HSE06 hybrid DFT predicts that an Y6ZnGe2S14(10-10) slab (space group #143) (top layer a half-occupied layer of Zn, then 2 S, from the bulk band edges) has an electron affinity of 3.04 eV.
r2SCAN+rVV10 on a learned potential's paths gives S migration by the vacancy mechanism in 3R-NbS2 (space group R3m) (charge: -2, path: the easiest that leads in all three directions) a migration barrier in all three directions of 2.74 eV.
r2SCAN meta-GGA gives a thiospinel copper cobalt sulfide(111) slab (top layer Co, then Cu and, on the other side, top layer Cu, then 3 S) a mean surface energy of 1.15 J/m² and a mean tensile surface stress averaged over directions of 0.1 N/m.
r2SCAN with HSE06 band edges gives interstitial F in BiB2O4F (space group P32) (in the growth that favours it most) a formation energy with Fermi level in mid gap of 1.37 eV.
r2SCAN with HSE06 band edges predicts that the point defect N_O in BaMgO2 (space group #129) (Wyckoff position 2c at (0.25, 0.25, 0.66), growth conditions giving the defect its lowest formation energy) has a formation energy with Fermi level in mid gap of 1.23 eV.
HSE06 hybrid DFT predicts that the point defect Ba_i in yavapaiite-type BaGe(PO4)2 (remark: further charges may be stable) has a transition level above valence band (+2/0) of 4.10 eV and a transition level below conduction band (+2/0) of 2.44 eV.
r2SCAN meta-GGA gives a pyrochlore ytterbium digermanate(110) slab (top layer a half-occupied layer of YbGe, then 2 O) a moment within spheres of topmost atoms (Yb) of 0.83 μB.
r2SCAN with HSE06 band edges predicts that the point defect Li_Sr in SrGaTaO5 (space group #15) has a unpaired electrons (charge +2) of 1, a unpaired electrons (charge +1) of 0.00, a unpaired electrons (charge 0) of 1 and a unpaired electrons (charge -1) of 0.00.